InGa3PAs3 (P1), Pb substituting for Ga (next to 3 As and 1 P), 1 in 12 by LDA (remark: doubtful: it includes the strain energy of another functional's geometry) => energy of substitution 1.5 eV
Hf2MoPtSi2 (Pmc21), Ga dopant on a Si site (site 1 of 2), substitution level 1/8 by PBEsol => energy of substitution 0.9 eV
Al6Ru (Cmcm), Co dopant on a Ru site, substitution level 1/4 by optB88-vdW (remark: doubtful: it includes the strain energy of another functional's geometry) => energy of substitution 1.0 eV
Gd2O4Zn (C2/m), Ag dopant on a Zn site, substitution level 1/4 by SevenNet-0 (machine-learned potential) => energy of substitution 2.2 eV
MgTiPt6 (P4/mmm), W substituting for Ti, 1 in 4 by r2SCAN => energy of substitution 2.5 eV
cubic perovskite TlMnCl3 (Pm-3m), I substituting for Cl, 1 in 18 by HSE06 => energy of substitution 1.2 eV
HfSe2Te2Zr (P-3m1), Sb dopant on a Se site (next to 3 Hf), substitution level 1/16 by MS-B86bl (remark: doubtful: it includes the strain energy of another functional's geometry) => energy of substitution 2.2 eV
Co2NiSi5Ti (P3m1), Nb dopant on a Ti site, substitution level 1/4 by HSE06 (remark: doubtful: it includes the strain energy of another functional's geometry) => energy of substitution 0.5 eV
chalcopyrite AlCuTe2, Ge dopant on a Cu site, substitution level 1/8 by HSE06 (remark: doubtful: it includes the strain energy of another functional's geometry) => energy of substitution 3.2 eV
Ca4Pd2N (I4/mmm), H substituting for N, 1 in 5 by HSE06 => energy of substitution 0.5 eV
chalcopyrite As2CdGe, W dopant on a Ge site, substitution level 1/8 by r2SCAN => energy of substitution 1.9 eV
BaMoO4 (C2/c), Ca dopant on a Mo site, substitution level 1/4 by PBEsol => energy of substitution 8.6 eV
Pd2AgTe4 (Fd-3m), Bi substituting for Ag, 1 in 8 by SG4 (remark: doubtful) => energy of substitution 0.4 eV
CMn3Sn (Pm-3m), N dopant on a C site, substitution level 1/7 by SevenNet-l3i5 (machine-learned potential) => energy of substitution -0.6 eV
LaMgRhSi2 (I-4m2), Sn dopant on a Si site, substitution level 1/10 by HSE06 => energy of substitution 0.5 eV
CaCu4Ni2 (I4/mmm), Au dopant on a Ni site, substitution level 1/8 by AM05 (remark: doubtful: it includes the strain energy of another functional's geometry) => energy of substitution -0.5 eV